formula & space group & theory & formation energy [eV per atom] & experimental value \\
\hline
monoclinic W$_{2}$TaN$_{5}$ & C2/m, #12 & r²SCAN & -0.63 & - \\
orthorhombic RuNi$_{2}$Mg$_{2}$Li$_{3}$O$_{8}$ & Fmm2, #42 & r2SCAN+U & -2.00 & - \\
triclinic MnCuBO$_{3}$ & P1, #1 & r2SCAN+U & -1.86 & - \\
monoclinic Au$_{2}$Co$_{2}$Se$_{5}$ & Pm, #6 & r2SCAN+rVV10 & -0.23 & - \\
MgFeTe2 & P-3m1 & r²SCAN & -0.42 & - \\
Y3ScSi3 & Pmc21 & r²SCAN & -0.84 & - \\
trigonal Mo$_{4}$MnCoNiB$_{7}$N$_{7}$SeS$_{7}$Br$_{3}$Cl$_{3}$ & P$\bar{3}$, #147 & r2SCAN+rVV10 & -1.14 & - \\
tetragonal Ti$_{4}$CrFeC$_{4}$H$_{2}$ & P4mm, #99 & r²SCAN & -0.61 & - \\
orthorhombic VTa$_{2}$N$_{5}$ & Cmc2$_{1}$, #36 & r²SCAN & -1.08 & - \\
monoclinic InCuBa$_{2}$S$_{4}$ & P2$_{1}$/c, #14 & r²SCAN & -1.51 & - \\
tetragonal Mn$_{4}$MgGe$_{3}$ & P4/nmm, #129 & r²SCAN & -0.17 & - \\
NaBC2O6 & C2 & r²SCAN & -1.82 & - \\
monoclinic HfNi$_{3}$O$_{5}$ & P2$_{1}$/c, #14 & r2SCAN+U & -2.07 & - \\
tetragonal MnNaAs & P4/nmm, #129 & r²SCAN & -0.68 & - \\
GaZr2MoN5 & P-1 & r²SCAN & -1.10 & - \\
hexagonal VNa$_{3}$O$_{4}$ & P6$_{3}$mc, #186 & r²SCAN & -2.30 & VNa3O4 (phase not stated): formation enthalpy -420.2 kcal/mol (298 K) \\